Computed values

| crystal | symmetry | functional | electronic density of states near the Fermi level (within about 0.2 eV) [states/eV per atom] |
|---|---|---|---|
| Au2CuSbSe4 | I-42m | r²SCAN+SOC | 0.437 |